A surface Ti atom (bonded to 3 O and H, and to Cl of the adsorbate; 0.6 Å above the adsorbate-free surface's top heavy atom) beside intact adsorbed TaCl5 on (111) face of TiN with a full O adlayer, one-third H-capped, occupying the positions of the missing next N layer (coverage 1.08 × 10¹⁴ cm⁻²) was studied in PBEsol ΔSCF on r2SCAN+rVV10 geometries (remark: its lab check passed, but had no case like this; an idealized termination; a bond of the surface opens), where its ΔBE(Ti 2p3/2) vs. the substrate peak equals 1.00 eV.
A Ti atom (in C6H18N3Ti; bonded to 3 N, and to P of the surface) of the adsorbed product of the step Ti(NMe2)4 → Ti(NMe2)3* + NMe2* on clean (110) surface of InP (coverage 0.68 × 10¹⁴ cm⁻²) was studied in HSE06 ΔSCF on r2SCAN+rVV10 geometries (remark: not checked against measurements; the product may have lower forms; less sure, as electrons probably drifted into a level that the hole pulls down; less sure for a transition metal in a compound), where its core-level Ti 2p3/2 binding-energy shift (relative to Ti bonded to 4 N in gaseous Ti(NMe2)4) equals 0.24 eV.